Simulation summary

Compound, Space group, Theory, Result
BaTbSb, #139, r2SCAN, modulus of rigidity 19 GPa; elastic modulus 48 GPa
CeMgCu2, #194, r2SCAN, density 6.13 g cm⁻³; signed distance to the hull of all other phases (positive above) 22 meV/atom; cohesive energy per atom 3.48 eV atom⁻¹; D(EF) 1.03 per eV per atom
potassium triniobate, #14, Boltzmann equation in r2SCAN, "off-diagonal fraction κOD/κL at room temperature (BTE, r2SCAN) 31.40 %; lattice thermal conductivity anisotropy κ_max/κ_min at room temperature (r2SCAN) 2.24; lattice thermal conductivity along the least conductive direction at room temperature (r2SCAN) 1.41 W m⁻¹ K⁻¹; mean phonon Γ/ω (r2SCAN, 300 K) 2.8 %; r2SCAN BTE lattice thermal conductivity at room temperature, averaged over x, y and z 2.20 W m⁻¹ K⁻¹"
Ba2Ta5O9, #123, r2SCAN, modulus of rigidity 127 GPa; elastic modulus 316 GPa